Computed values

DFT-r2SCAN run on Sb in place of Si at the interface of IrSi(001) on Si(111), 0.65×10¹⁴ per cm² (remark: an idealized interface; this method failed its lab check) finished: change in electron barrier height upon doping = -0.24 eV
DFT-r2SCAN run on Al substituting for Si at the Y3Si5(0001)/Si(111) interface, at a coverage of 0.65 × 10¹⁴ atoms cm⁻² (remark: an idealized interface; this method failed its lab check) finished: change in electron barrier height upon doping = 0.12 eV
DFT-HSE06 run on Y in place of Co at the interface of CoSi2(001) on Si(001), sevenfold, 1.69×10¹⁴ per cm² (remark: another sort of site lies lower; a lone dopant may differ; an idealized interface; the same calculation in r2SCAN failed its lab check) finished: change in electron barrier height upon doping = -0.42 eV
DFT-r2SCAN run on S in place of Si at the interface of TiSi(001) on Si(111), 1.95×10¹⁴ per cm² (remark: a lone dopant may differ; an idealized interface; this method failed its lab check) finished: change in electron barrier height upon doping = -0.10 eV
DFT-r2SCAN run on hydrogen interstitial at the NiSi0.5Ge0.5(10-1)/Si0.5Ge0.5(111) interface, at a coverage of 1.88 × 10¹⁴ atoms cm⁻² (remark: the Fermi level reaches a band edge; an idealized interface; this method failed its lab check) finished: change in electron barrier height upon doping = 0.21 eV
DFT-r2SCAN run on Ni in place of Pt at the interface of PtSi(001) on Si(001), 0.84×10¹⁴ per cm² (remark: another sort of site lies lower; the Fermi level reaches a band edge; an idealized interface; this method failed its lab check) finished: change in electron barrier height upon doping = -0.01 eV
DFT-r2SCAN run on F in place of O at the interface of Pt(110) on β-Ga2O3(100), 0.94×10¹⁴ per cm² (remark: an idealized interface; this method failed its lab check on Si and Ge) finished: change in electron barrier height upon doping = -0.15 eV
DFT-r2SCAN run on Te impurity at the As site of the NiAl(001)/GaAs(001) heterointerface, at a coverage of 0.78 × 10¹⁴ atoms cm⁻² (remark: an idealized interface; this method failed its lab check on Si and Ge) finished: change in electron barrier height upon doping = -0.12 eV